Computed values

compound; symmetry; theory; result
half-Heusler YNiBi; F-43m, cubic; r²SCAN; "effective e_33 along the optimum direction 0.27 C m⁻²; highest longitudinal piezoelectric charge constant d 2.9 pC/N; largest shear component of the piezoelectric strain tensor 5.1 pC/N; hydrostatic d coefficient magnitude 0.0 pC/N; piezoelectric voltage constant g_33 maximized over crystal orientation 14.6 mV m/N; maximum thickness-mode electromechanical coupling coefficient k_t² 0.2 %"
CaMnOSe; Cmc2₁, orthorhombic; r²SCAN and HSE06; "effective e_33 along the optimum direction 0.33 C m⁻²; highest longitudinal piezoelectric charge constant d 6.5 pC/N; largest shear component of the piezoelectric strain tensor 14.5 pC/N; hydrostatic d coefficient magnitude 1.5 pC/N; piezoelectric voltage constant g_33 maximized over crystal orientation 71.8 mV m/N; maximum thickness-mode electromechanical coupling coefficient k_t² 1.3 %"
Cs₂Hg₃I₈; Cm, monoclinic; r²SCAN+rVV10 and r²SCAN; "effective e_33 along the optimum direction 0.28 C m⁻²; largest shear component of the piezoelectric strain tensor 19.1 pC/N; maximum effective transverse piezoelectric coefficient e_31,f 0.18 C m⁻²; maximum harvesting FOM (e_31,f)²/(ε_0ε_r) 0.38 GPa"
CaVSi₂O₇; C2, monoclinic; r²SCAN+U and HSE06; "effective e_33 along the optimum direction 1.09 C m⁻²; highest longitudinal piezoelectric charge constant d 6.5 pC/N; largest shear component of the piezoelectric strain tensor 14.0 pC/N; hydrostatic d coefficient magnitude 2.1 pC/N; piezoelectric voltage constant g_33 maximized over crystal orientation 51.5 mV m/N; maximum thickness-mode electromechanical coupling coefficient k_t² 4.1 %"
CaMn(SeO₄)₂; I-4m2, tetragonal; r²SCAN+U and HSE06; "effective e_33 along the optimum direction 0.34 C m⁻²; highest longitudinal piezoelectric charge constant d 4.2 pC/N; largest shear component of the piezoelectric strain tensor 10.4 pC/N; hydrostatic d coefficient magnitude 0.0 pC/N; piezoelectric voltage constant g_33 maximized over crystal orientation 44.8 mV m/N; maximum thickness-mode electromechanical coupling coefficient k_t² 0.9 %"
ZnBeTe₂; Cm, monoclinic; r²SCAN+rVV10 and r²SCAN; "effective e_33 along the optimum direction 0.14 C m⁻²; highest longitudinal piezoelectric charge constant d 1.7 pC/N; largest shear component of the piezoelectric strain tensor 3.2 pC/N; hydrostatic d coefficient magnitude 0.1 pC/N; piezoelectric voltage constant g_33 maximized over crystal orientation 20.0 mV m/N; maximum thickness-mode electromechanical coupling coefficient k_t² 0.2 %"
half-Heusler CePdBi; -; r²SCAN+rVV10 and HSE06; "effective e_33 along the optimum direction 0.18 C m⁻²; highest longitudinal piezoelectric charge constant d 2.8 pC/N; largest shear component of the piezoelectric strain tensor 4.8 pC/N; hydrostatic d coefficient magnitude 0.0 pC/N; piezoelectric voltage constant g_33 maximized over crystal orientation 16.1 mV m/N; maximum thickness-mode electromechanical coupling coefficient k_t² 0.2 %"
chalcopyrite AgAlSe₂; -; r²SCAN; "effective e_33 along the optimum direction 0.24 C m⁻²; highest longitudinal piezoelectric charge constant d 5.6 pC/N; largest shear component of the piezoelectric strain tensor 13.1 pC/N; hydrostatic d coefficient magnitude 0.0 pC/N; piezoelectric voltage constant g_33 maximized over crystal orientation 72.0 mV m/N; maximum thickness-mode electromechanical coupling coefficient k_t² 0.9 %"